First-principles data

| crystal | symmetry | system | theory | remark | result |
|---|---|---|---|---|---|
| bare Co(0001) surface | - | reaction MoOCl4 → MoOCl3* + Cl*, lateral cell area 0.84 nm², under 10 Pa of gas | transition-state theory on rev-vdW-DF2//r2SCAN+rVV10 | this method missed its lab check on sticking probabilities; a lower path may exist; its electronic state is in doubt; the adsorbed molecule has a nearly broken bond; the product can fall back, so it assumes a further step that takes 1 s; with estimated vibrations | log10(net TOF / s⁻¹) at 150 °C, without competing reactions 4.2; log10(net TOF / s⁻¹) at 250 °C, without competing reactions 3.9; log10(net TOF / s⁻¹) at 350 °C, without competing reactions 3.3; log10(net TOF / s⁻¹) at 450 °C, without competing reactions 2.8 |
| gaseous Sn(SiMe3)Cl3 | - | name: trichloro(trimethylsilyl)tin | binary-encounter-Bethe (BEB) theory on Hartree-Fock orbitals with an ωB97M-V threshold | not checked against measurements | total ionisation cross section σ_ion for 70 eV electrons 23.7 Å²; total ionisation cross section σ_ion for 100 eV electrons 22.7 Å²; total ionisation cross section σ_ion for 200 eV electrons 17.5 Å²; total ionisation cross section σ_ion for 500 eV electrons 10.0 Å²; total ionisation cross section σ_ion for 1000 eV electrons 6.00 Å² |
| β-Si3N4 | P63/m | C on N's site next to Ge on Si's site, charge -1, on the N site with 3 Si at 1.73 to 1.74 Å, atom: Ge with 1 C at 1.80 Å and 3 N at 1.85 Å, part of the defect | r2SCAN | - | net Bader charge on Ge in the ground state 2.01 e |
| adsorbed OSiO on Co/Si-terminated CoSi(100) | - | - | RPBE//rev-vdW-DF2 | the same calculation in rev-vdW-DF2 missed its lab check | formation energy relative to H2O(g), SiH4(g) and H2(g) -1.29 eV |